First-principles data

RPBE//rev-vdW-DF2 gives CN/Rh(211) (slab area 1.07 × 10⁻¹⁴ cm² per cell) an adlayer energy of formation normalized per adsorbate, 9.4 adsorbates per nm², reference gases CH4, NH3 and H2 of 2.95 eV, an adlayer energy of formation normalized per adsorbate, 10.3 adsorbates per nm², reference gases CH4, NH3 and H2 of 3.05 eV and an adlayer energy of formation normalized per adsorbate, 11.2 adsorbates per nm², reference gases CH4, NH3 and H2 of 3.24 eV.

a collision-limit estimate on PBE0-D3(BJ) gives the gas-phase reaction SiF3(acac) → SiF2(acac) + F (acac: acetylacetonato) (remark: not checked against measurements) a log10 of the upper limit to the high-pressure-limit rate constant (s⁻¹) at 200 °C of -35.1, a log10 of the upper limit to the high-pressure-limit rate constant (s⁻¹) at 300 °C of -25.9 and a log10 of the upper limit to the high-pressure-limit rate constant (s⁻¹) at 400 °C of -19.5.

HSE06 (relaxed in HSE06) gives substitutional N on the O site in amorphous Ga-Zn-O (Ga:Zn = 1:5) (O site with Ga–O = 1.81 Å and Zn–O = 1.86, 1.92 Å before defect formation, EF = E_CBM, chemical potentials from ½N2 and ½O2) (remark: a learned potential made the glass; not checked against measurements, and a related check on crystals missed; one site in one model; includes a lasting rearrangement of the glass) a defect formation energy, q = +1 of 4.97 eV.

ωB97M-V//ωB97X-D3(BJ) predicts that the gas-phase dissociative ionization e⁻ + MgH(tBu) → MgH + tBu⁺ + 2 e⁻ (remark: not checked against measurements) has a thermodynamic threshold energy at 0 K of 8.70 eV.

RPBE//rev-vdW-DF2 gives an adlayer of atomic N on Si-terminated IrSi(011) (axes b < a < c) (1.57 nm² cell) (remark: not checked against measurements; the surface itself rearranges; lies above a mixture of thinner and denser layers in rev-vdW-DF2) an average formation energy per adsorbate at a coverage of 2.5 nm⁻², relative to gas-phase N2 of 1.12 eV and an average formation energy per adsorbate at a coverage of 5.1 nm⁻², relative to gas-phase N2 of 1.02 eV.

rev-vdW-DF2 on r²SCAN+rVV10 geometries predicts that the reaction P-O + NH3 → P-NH2 + H-O of one molecule with one P-O bond in phosphosilicate glass (PSG) with P:Si = 1:8 (Si32P4O74 model) (at a single typical bond 1.56 Å long, where the attacked phosphorus has 4 P–O bonds and the leaving oxygen has 1 O–P and 1 O–Si bonds 143° apart) (remark: the same calculation in r2SCAN+rVV10 missed its lab check on reaction energies; the glass is a bond-switching model) has an E(product) − E(empty glass) − E(free molecule) of -0.01 eV.

LAK on r²SCAN geometries predicts that an O atom (bonded to 2 In and 2 Zn; 2.49 Å from the defect) at an O vacancy holding two H (charge 0; as two H on metals; the missing O was bonded to 4 In; nearest metals In at 2.3 Å, In at 2.6 Å, In at 2.6 Å, In at 2.8 Å and Zn at 3.0 Å) in amorphous In-Zn oxide (In:Zn = 1:2) (remark: such values missed their lab check; a learned potential made the glass) has a C_Q(¹⁷O) of 2.74 MHz.

r2SCAN meta-GGA predicts that interstitial Cl in AuAl in P21/m (cell with β = 92°) (remark: a host atom left its site as it relaxed; may depend on the cell's size) has a relaxation volume in a 240-site supercell of 33.1 Å3, a shortest defect–Al distance of 2.16 Å and a Bader charge on the Cl point-defect atom of -0.75 e.

ωB97M-V//PBE0-D3(BJ) predicts that the gas-phase reaction Ir(acac)(chd) → Ir(acac) + chd (acac: acetylacetonato, chd: 1,3-cyclohexadiene) (remark: not checked against measurements) has a bond dissociation enthalpy (BDE) at 298 K of 401.3 kJ mol⁻¹, a Gibbs free energy change of the reaction at 298 K and 1 bar of 343 kJ mol⁻¹, a Gibbs free energy change of the reaction at 500 K and 1 bar of 302 kJ mol⁻¹ and a Gibbs free energy change of the reaction at 700 K and 1 bar of 261 kJ mol⁻¹.

r²SCAN+rVV10 gives a free-standing (100) film of 6 cation layers cut from θ (C2/m) Al2O3 (indexed on a 11.8 × 2.9 × 5.6 Å cell, 2×1 cell, with 2 NH3 taken up on each face per 33 Å² cell) (remark: not checked against measurements) a cation Bader charge averaged over cation layer 1 on both sides (layer 1 = outermost) of 2.50 e, a cation Bader charge averaged over cation layer 2 on both sides (layer 1 = outermost) of 2.51 e and a cation Bader charge averaged over cation layer 3 on both sides (layer 1 = outermost) of 2.51 e.

B2GP-PLYP-D3(BJ)//ωB97X-D3(BJ) predicts that the gas-phase dissociative electron attachment e⁻ + AlHCl → AlCl⁻ + H (remark: not checked against measurements) has a thermodynamic threshold energy at 0 K of 1.38 eV.

r²SCAN ΔSCF predicts that an In atom (neighbours O at 2.11, 2.17, 2.17, 2.20 and 2.32 Å; H at 1.88 Å; nearest metal Ga at 3.11 Å; 1.88 Å from the defect) at interstitial H (charge -1; as H on metal; nearest metals In at 1.9 Å, In at 2.1 Å, Ga at 2.2 Å, Zn at 3.0 Å and Zn at 3.1 Å) in amorphous In-Ga-Zn oxide (In:Ga:Zn = 5:1:3) (remark: not checked against measurements; a learned potential made the glass; usually not the lowest form at this charge; without the cell's charged background, about 0.2 eV higher per unit of positive charge) has an In 3d core-level shift (CLS) from the mean In binding energy in the pristine film of -0.17 eV.

rev-vdW-DF2//r²SCAN+rVV10 predicts that an inhibitor layer of butanethiol (bound by BuSH + OH* → C4H9S* + H2O) on amorphous WO3, OH coverage 4.1 nm⁻² (native WOx model) (1.46 nm² of surface per supercell) (remark: r2SCAN+rVV10 missed its lab check on layers' densities and losses; one patch of a glass that a learned potential made; the full layer is unfavourable at 200 °C and 100 Pa; this layer may not form) has a number of molecules per unit area at saturation (until sites run out or further molecules gain over 0.5 eV less than the first) of 4.1 molecules per nm².

r²SCAN+rVV10 gives in-plane Cl_S + V_S pair in a suspended 2H-MoS2 monolayer (remark: such values missed their lab check) an E(+1/0) - E_VBM of 0.62 eV, an E_CBM - E(+1/0) of 1.15 eV, a vacuum-referenced (+1/0) charge transition level of -5.54 eV, an E(0/-1) - E_VBM of 1.70 eV, an E_CBM - E(0/-1) of 0.06 eV and a vacuum-referenced (0/-1) charge transition level of -4.46 eV.

Measurements on Pd2Si (P-62m) find a work function of 5.1 eV. optB88-vdW//rev-vdW-DF2 gives the (10-11) surface of Pd2Si in P-62m (outer planes as cut: Pd/Pd/Pd/Pd at depths of 0.0/0.5/0.8/1.1 Å) (remark: not checked against measurements) an electron work function of 4.79 eV.

ωB97X-D3(BJ) gives gaseous TiHF3⁻ (doublet, anion of: trifluorohydridotitanium) an internuclear separation R(Ti–H) of 1.781 Å, a shortest central atom–ligand distance d(Ti–F) of 1.853 Å, a center-to-ligand d_max(Ti–F) of 1.879 Å, a smallest F–Ti–F bond angle of 106 degrees, a max. bond angle F-Ti-F of 125 degrees and a smallest F–Ti–H bond angle of 103 degrees.

DFT (PBEsol) predicts that Ta lattice sites left vacant at random in trigonal ditantalum nitride in #164 (6.1 defects per 100 lattice sites, i.e. 9% of the Ta sublattice) has a typical dNN(N–N) of 3.01 Å, a typical nearest-neighbor distance from N to Ta of 2.11 Å and a typical dNN(Ta–Ta) of 2.91 Å.

PBEsol on rescaled r²SCAN geometries (VASP) predicts that substitutional P on the Ge site at the (111) extrinsic stacking fault in cubic germanium in #227 (charge 0, carrier retained (heavily doped case), bulk site taken as zero) (remark: not checked against measurements) has a site energy ΔE in a cubic (ABC) stacking environment, 1.2 Å from the central plane of the planar defect of -0.004 eV, a relative energy of the site with local hexagonal stacking at a distance of 2.0 Å from the middle of the fault of -0.012 eV and a site energy ΔE in a cubic (ABC) stacking environment, 5.3 Å from the central plane of the planar defect of -0.026 eV.

r²SCAN with HSE06 band edges predicts that a Ni dopant on a Zr site (Ni_{Zr}) in tetragonal zirconium oxide in #137 (remark: less sure for a partly filled d or f shell; a charge may not be stable; the host's gap may be too narrow; this method missed its lab check) has an E(+5/+4) - E_VBM of 0.93 eV and an E_CBM - E(+5/+4) of 4.78 eV.

RPBE//rev-vdW-DF2 predicts that *MoOCl4 → *MoOCl3 + *Cl on Mo(110) predosed with oxygen to 6.2 atoms nm⁻² (slab area 1.12 × 10⁻¹⁴ cm² per cell) (remark: an adsorbed state may be short-lived; it may split as it lands; no saddle, as the path falls straight to the products) has an E_max(proposed path) − E(adsorbed reactant) of 0.13 eV.

r2SCAN meta-GGA gives a Zn atom (neighbours O at 1.93, 1.94, 1.97 and 2.11 Å; nearest metal Ga at 3.08 Å; 2.49 Å from the defect) at interstitial H (charge +1; as a hydroxyl; nearest metals Zn at 2.5 Å, Zn at 2.5 Å, In at 2.7 Å, Ga at 3.0 Å and Ga at 3.0 Å) in a-InGaZnO4 (cooling rate 270 K/ps) (remark: such values missed their lab check; a learned potential made the glass) a ⁶⁷Zn quadrupolar coupling constant C_Q of 19.4 MHz and a ηQ of 0.45.

r²SCAN ΔSCF on HSE06 geometries predicts that a Ga atom (bonded to 3 O at 1.91 to 2.00 Å and 1 In at 2.96 Å; 1.6 Å from the defect's centre; 6.6 Å into the amorphous InGaZnO4 from the interface) at an O vacancy (charge 0; 6.5 Å into the amorphous InGaZnO4 from the interface) in a stack of amorphous InGaZnO4 capped with amorphous HfO2 (remark: atoms' shifts narrowly missed their lab check; one small model of the interface) has a Ga 2p BE shift (reference: mean peak position inside the amorphous InGaZnO4, defect absent) of -0.18 eV.

binary-encounter-Bethe (BEB) theory on Hartree-Fock orbitals with an ωB97M-V threshold predicts that gaseous Nb(OEt) (name: ethoxoniobium) (remark: not checked against measurements; Hartree-Fock's electronic state may differ from DFT's) has a total electron impact ionisation cross-section at 50 eV of 12.4 Å², a total electron impact ionisation cross-section at 70 eV of 12.9 Å², a total electron impact ionisation cross-section at 100 eV of 12.4 Å², a total electron impact ionisation cross-section at 200 eV of 9.82 Å², a total electron impact ionisation cross-section at 500 eV of 5.78 Å² and a total electron impact ionisation cross-section at 1000 eV of 3.51 Å².

r²SCAN + Boltzmann transport with a constant mean free path gives hexagonal ZnLi2Ge in #194 (r2SCAN-optimized geometry) (remark: this method missed its lab check; the bands' parts of the mean Hall coefficient nearly cancel, so unequal scattering could change even its sign; so anisotropic that a polycrystal's value can lie far from the mean) an ordinary Hall coefficient for B ∥ a and ωcτ ≪ 1 at 295 K (RH < 0 for electrons) of -25.0 ×10⁻¹⁰ m³/C, an ordinary Hall coefficient R0 in the low-field limit (T = 295 K, H ∥ c, negative for electrons) of 29.3 ×10⁻¹⁰ m³/C and an ordinary RH at 295 K (low-field limit, directional average, negative if electron-like) of -6.93 ×10⁻¹⁰ m³/C.

RPBE on r²SCAN+rVV10 geometries predicts that a polar orthorhombic Hf0.5Zr0.5O2(001) thin film (space group Pca2_1) with molybdenum (001) top and bottom electrodes shorted together (8 cation layers, ordered cation arrangement, mismatch taken up by straining the bcc Mo, abrupt interfaces, no domain walls, P = 0 taken at cubic fluorite) (remark: not checked against measurements; the electrode is strained by up to 5.6%) has an out-of-plane electric field Ez inside the film (negative if antiparallel to P) of 1.5 MV/cm.

HISS gives a single oxygen vacancy co-decorated with H and F near the amorphous Al2O3/amorphous InGaZnO4 heterointerface (depth in a-InGaZnO4 = 6.4 Å, relative to interface 1) (remark: one site in one model; the defect moves or rebonds away from this site; a lower structure may be missing; not checked against measurements) a binding energy (positive if bound) relative to a free H atom and a free F atom (charge +2 before and after) of 7.04 eV, a binding energy (positive if bound) relative to a free H atom and a free F atom (Fermi level at the VBM of amorphous InGaZnO4) of 7.04 eV and a binding energy (positive if bound) relative to a free H atom and a free F atom (Fermi level at mid-gap of amorphous InGaZnO4) of 7.04 eV.

r2SCAN meta-GGA predicts that S on O's site in beta-Ga2O3 in C2/m (charge +2, on the O site with 3 Ga at 1.84 to 1.94 Å, atom: S with 1 O at 1.69 Å and 3 Ga at 2.25 to 2.68 Å, part of the defect) has a ground-state q_Bader(S) of -0.04 e.

r²SCAN+rVV10 gives the noncentrosymmetric orthorhombic Pca2₁ polymorph of Hf0.5Zr0.5O2 ((001) film, -3% biaxial strain, one Hf16Zr16O64 SQS) a density of 8.612 g/cm³ and an effective polar phonon wavenumber of 337 cm-1.

r2SCAN meta-GGA gives a free-standing (100) nanofilm (thickness 0.56 nm) of orthorhombic platinum silicide in #62 (8 atomic planes, both surfaces ending in Si 0.96 Å above the adjacent Pt plane as cut, current in the [010] direction at 300 K, from atomic-sphere projections) a layer-resolved ballistic conductance fraction (layer 1 from the top, Si plane) of 8.4 %, a layer-resolved ballistic conductance fraction (layer 2 from the top, Pt plane) of 17.9 %, a layer-resolved ballistic conductance fraction (layer 3 from the top, Pt plane) of 18.1 % and a layer-resolved ballistic conductance fraction (layer 4 from the top, Si plane) of 5.6 %.

r²SCAN+rVV10 predicts that the etch step (*O)3Si(OH) + HF(g) → (*O)2SiF(OH) + *OH (HF breaking the Si-O back bond, with a neighbouring group of the surface as the proton's relay) on amorphous SiO2 with a surface concentration of 1.4 free –OH sites/nm² (initial d(Si-O) = 1.62, 1.63, 1.65, 1.66 Å at the reacting Si, 1.63 Å bond broken, cell area 1.45 nm²) (remark: one patch of a glass that a learned potential made; one site of one small amorphous model; other bonds change too; the surface is metastable, as it has a lower form) has a Si–F distance of the newly created bond at the product geometry of 1.59 Å, a length of the new O-H bond in the product (shorter of two) of 0.96 Å and a length of the new O-H bond in the product (longer of two) of 0.96 Å.

HSE06 ΔSCF on r²SCAN+rVV10 geometries gives a surface Si atom (bonded to 3 N, and to F of the adsorbate; 1.4 Å below the adsorbate-free surface's top heavy atom) beside reacted XeF2 (split into Xe (with no bond to the surface), F (with no bond to the surface) and F (on Si)) on (0001) face of beta-Si3N4 bearing 6.0 NH2 and 6.0 NH species per square nanometre (surface concentration Γ = 0.67 nm⁻²) (remark: its lab check passed, but had no case like this; other products may be lower) a Si 2p3/2 core ionization energy (relative to the vacuum level of the surface with no adsorbate, calibrated using one experimental peak) of 105.63 eV and a Si 2p3/2 core-level shift with respect to the substrate line of 0.95 eV.

PBE0-D3(BJ)//ωB97X-D3(BJ) predicts that the gas-phase dissociation Hf(MeCp)(NMe2) → Hf(MeCp) + NMe2 (remark: not checked against measurements; a ground state's spin is unsure) has a BDE(0 K) of 3.77 eV.